HSEsol run on Rh3ZrB (Pm-3m, no. 221) finished: computed E_gap (HOMO-LUMO) = 0.000 eV
GGA-PBEsol run on Cr4V5 (I4/mmm, no. 139), (100) face, film 8.7 angstroms in thickness finished: density of states N(E) averaged over approximately EF ± 0.2 eV = 1.286 states/eV per atom
r²SCAN+SOC run on PtCu (Pm-3m) finished: volume per atom = 13.4 Å³ per atom
WC run on Cu2SiTe3 (Cc, no. 9), (010) face, film 18.7 angstroms in thickness (remark: doubtful) finished: workfunction = 4.81 eV
GGA-PBEsol run on AgBa2 (I4/mmm, no. 139), (101) face, film 11.7 angstroms in thickness finished: workfunction = 2.35 eV
SOGGA run on NiPd2Te6 (P-31m, no. 162), (10-10) face, film 6.0 angstroms in thickness finished: computed band-gap energy = 0.00 eV
GGA-PBEsol run on Ni4YSb2 (P42/mnm, no. 136) finished: compression modulus = 139 GPa
SOGGA11 run on Sn2GaY6 (P-62m, no. 189) finished: density of states N(E) averaged over approximately EF ± 0.4 eV = 1.310 states/eV per atom